Calculations on Si(111) terminated with 2/3 H and 1/3 I under −1% strain with LDA yield a reaction energy for surface grafting of -0.282 eV per site, an ionization energy I of 4.99 eV and a surface electron affinity of 4.61 eV. With LDA, we obtain for Ge(111) terminated with 2/3 As and 1/3 P under +0.7% strain a reaction energy for surface grafting of 0.381 eV per site, an ionization energy I of 5.31 eV and a surface electron affinity of 5.31 eV. With PBEsol, we obtain for C-face 3C-SiC(111) terminated with 2/3 ML NC and 1/3 ML P under +3% strain a reaction energy for surface grafting of 0.493 eV per site.